First-principles data

formula; space group; system; theory; remark; formation energy [eV atom⁻¹]
B₃Al₃As₂Sb₄; P3m1, #156; -; r²SCAN+D4; doubtful: it includes the strain energy of another functional's geometry; 0.29
MnRuIrGa; R3m, #160; -; r2SCAN; -; -0.46
SnGe3Pb6; R3m; -; rSCAN; doubtful: it includes the strain energy of another functional's geometry; 0.25
RhAl₃; P6₃/mmc, #194; -; PET-MAD-S 1.6 (machine-learned potential); -; -0.71
ordered Al₀.₂₅In₀.₇₅S; C2/m, #12; Cm-type order, 50% pairs of dissimilar atoms; PBEsol; -; -0.62
NbCoCu4; F-43m; -; PBEsol; -; 0.08
Be₂CdZn₂Se₅; I4̄m2, #119; -; PBEsol; -; -0.65
ordered PtS₀.₆Se₁.₂Te₀.₂; P3m1, #156; -; r²SCAN+D3(BJ); -; -0.44